Simulation summary

Formula  Space group  System  Functional  Remark  Result
WTiMo₂Te₈  Pmm2  -  r2SCAN+rVV10  -  lowest Γ-point phonon frequency excluding acoustic modes (imaginary reported as negative) 22.99 cm⁻¹
CoNiZn2  P4/mmm  -  hybrid DFT (HSE06)  -  lowest Γ-point phonon frequency excluding acoustic modes (imaginary reported as negative) 147.7 cm⁻¹
AuBO₂  Cc  -  DFT (r2SCAN)  -  lowest Γ-point phonon frequency excluding acoustic modes (imaginary reported as negative) 78.22 cm⁻¹; average ε∞ 4.180; n∞ (orientational average) 2.045
Ti₂ZnAl  I4/mmm  -  MACE-MPA-0 (machine-learned potential)  -  lowest Γ-point phonon frequency excluding acoustic modes (imaginary reported as negative) 163.1 cm⁻¹
MgHg₂ZnSe₄  R3m  +2.4% uniaxial deformation along [0001], cell otherwise fixed  DFT (PBEsol)  -  lowest Γ-point phonon frequency excluding acoustic modes (imaginary reported as negative) 21.21 cm⁻¹
CsBeSb  P-6m2  -  AM05  -  lowest Γ-point phonon frequency excluding acoustic modes (imaginary reported as negative) 58.01 cm⁻¹
LiAlS₂  P4̄m2  -  PET-MAD-S 1.6+D3(BJ) (machine-learned potential)  -  lowest Γ-point phonon frequency excluding acoustic modes (imaginary reported as negative) 148.7 cm⁻¹
Sc₃TiSn₂N₂  P3m1  -  DFT (PBEsol)  -  lowest Γ-point phonon frequency excluding acoustic modes (imaginary reported as negative) 65.13 cm⁻¹; ab-plane electron-phonon resistivity at 300 K 12.28 μΩ-cm; phonon-limited resistivity along the c axis at 300 K 77.61 μΩ-cm; EPC constant λ 0.230; conduction-electron mean free path at 300 K 10.65 nm
Cs₃RbBr₄  Cmmm  -  DFT (PBEsol)  -  lowest Γ-point phonon frequency excluding acoustic modes (imaginary reported as negative) 25.72 cm⁻¹; average ε∞ 2.640; n∞ (orientational average) 1.625
HfCo₂Cu  P4/mmm  at the lattice parameters of HfRh₂Cu  DFT (LDA)  -  lowest Γ-point phonon frequency excluding acoustic modes (imaginary reported as negative) 106.3 cm⁻¹
MoCo  P4/mmm  at the lattice parameters of MoIr  hybrid DFT (HSE06)  -  lowest Γ-point phonon frequency excluding acoustic modes (imaginary reported as negative) 209.4 cm⁻¹
BaAg₂Zn  R3̄m  -  MACE-MPA-0 (machine-learned potential)  -  lowest Γ-point phonon frequency excluding acoustic modes (imaginary reported as negative) 31.74 cm⁻¹
Br₂ICl  C2/m  under biaxial strain of +1.5% in the (001) plane  r2SCAN+D3(BJ)  doubtful: it relaxed to a cell whose proportions differ from the given one's by over 8%  lowest Γ-point phonon frequency excluding acoustic modes (imaginary reported as negative) 29.69 cm⁻¹
Mn₃BiI₃  Pm  -  PET-OMat-S (machine-learned potential)  not the ground state  lowest Γ-point phonon frequency excluding acoustic modes (imaginary reported as negative) 21.03 cm⁻¹
Rb₂SnBr₆  I4/m  -  DFT (PBEsol)  -  lowest Γ-point phonon frequency excluding acoustic modes (imaginary reported as negative) 20.88 cm⁻¹; average ε∞ 3.647; n∞ (orientational average) 1.910
Ta₂Cu  I4/mmm  at the lattice parameters of Ta₂Pt  HSE12s  -  lowest Γ-point phonon frequency excluding acoustic modes (imaginary reported as negative) 90.44 cm⁻¹
AuSn₂Sb  R3̄m  under biaxial strain of +2% in the (0001) plane  DFT (PBEsol)  -  lowest Γ-point phonon frequency excluding acoustic modes (imaginary reported as negative) 69.83 cm⁻¹
InGa₆P₇  R3m  P = 6 GPa  DFT (PBEsol)  -  lowest Γ-point phonon frequency excluding acoustic modes (imaginary reported as negative) 37.48 cm⁻¹
SrZn₂GaSi  I4mm  -  hybrid DFT (HSE06)  -  lowest Γ-point phonon frequency excluding acoustic modes (imaginary reported as negative) 88.20 cm⁻¹
In₆PSb₅  C222  shear strain of +2.25% between the [100] and [010] directions  PET-MAD-S 1.6+D3(BJ) (machine-learned potential)  -  lowest Γ-point phonon frequency excluding acoustic modes (imaginary reported as negative) 41.01 cm⁻¹
Fe₂InB₂  Cmmm  at the lattice parameters of Fe₂AlB₂  DFT (r2SCAN)  -  lowest Γ-point phonon frequency excluding acoustic modes (imaginary reported as negative) 167.2 cm⁻¹
WMnAl  I4mm  -  DFT (r2SCAN)  -  lowest Γ-point phonon frequency excluding acoustic modes (imaginary reported as negative) 221.5 cm⁻¹
Ba₂CdTe₂F₂  P4̄m2  -  DFT (r2SCAN)  -  lowest Γ-point phonon frequency excluding acoustic modes (imaginary reported as negative) 51.00 cm⁻¹
SnCl₃Br  Pmn2₁  -  rVV10  -  lowest Γ-point phonon frequency excluding acoustic modes (imaginary reported as negative) 25.58 cm⁻¹